lanthanum nickel palladium phosphide (La2Ni3PdP4) (P-4m2); r2SCAN meta-GGA; modulus of rigidity (G) 68.4 GPa; Young's modulus 176 GPa; ν 0.29; mass density 7.08 g/cc; B 137 GPa; universal anisotropy factor AU 0.22
C12H12CoN8 (P2_1/c); r2SCAN+rVV10; modulus of rigidity (G) 12.2 GPa; Young's modulus 31.8 GPa; ν 0.30; mass density 1.82 g/cc; B 19.8 GPa; universal anisotropy factor AU 3.3
potassium rhenium iodide (K2ReI6) (P2_1/c); r2SCAN+rVV10; modulus of rigidity (G) 5.5 GPa; Young's modulus 14.5 GPa; ν 0.33; mass density 4.94 g/cc; B 14.2 GPa; universal anisotropy factor AU 1.3
Zr5Ir3 intermetallic (P6_3/mcm); r2SCAN meta-GGA; modulus of rigidity (G) 50.7 GPa; Young's modulus 138 GPa; ν 0.36; mass density 11.1 g/cc; B 166 GPa; universal anisotropy factor AU 0.08
C3Ca2K2O9 (R3); r2SCAN meta-GGA; modulus of rigidity (G) 19.6 GPa; Young's modulus 52.1 GPa; ν 0.33; mass density 2.67 g/cc; B 49.9 GPa; universal anisotropy factor AU 0.62
barium uranium oxide (Ba6UO8) (Fm-3m); r2SCAN+U; modulus of rigidity (G) 34.9 GPa; Young's modulus 89.8 GPa; ν 0.29; mass density 6.02 g/cc; B 69.7 GPa; universal anisotropy factor AU 0.01
BCu3O5 (P2_1/c); r2SCAN meta-GGA; modulus of rigidity (G) 46.1 GPa; Young's modulus 117 GPa; ν 0.27; mass density 5.20 g/cc; B 63.6 GPa; universal anisotropy factor AU 4.5
Mn2Pd8In intermetallic (C2/m); r2SCAN meta-GGA; modulus of rigidity (G) 55.3 GPa; Young's modulus 149 GPa; ν 0.34; mass density 10.6 g/cc; B 158 GPa; universal anisotropy factor AU 0.92